At the TASK level, V_O near the a-La2O3/a-HfO2 interface (at a depth of 5.2 Å in amorphous HfO2 from interface 2, 3-fold coordinated by Hf) (remark: one site in one model; not converged with the cell's size; the same calculation in HSE06 missed its lab check) shows a Fermi level above the amorphous La2O3 VBM at which charge states 0 and -1 have equal formation energy of 3.64 eV.
According to HISS, an O vacancy with added N near the interface of amorphous La2O3 on amorphous SiO2 (1.8 Å into the amorphous La2O3 from interface 1) (remark: one site in one model; a metastable level in HSE06; includes a wider rearrangement of the stack; the same calculation in HSE06 missed its lab check) has a Fermi level above the amorphous La2O3 VBM at which charge states +2 and +1 have equal formation energy of 2.81 eV and a Fermi level above the amorphous La2O3 VBM at which charge states +1 and 0 have equal formation energy of 3.49 eV.